Calculated properties

At the r2SCAN+rVV10 level, Ag5Hf2F13 (space group #2) shows a mean atomic volume of 12.6 A^3/atom.
According to r2SCAN+rVV10, CaYGaGeO6 (space group #7) has a mean atomic volume of 10.6 A^3/atom.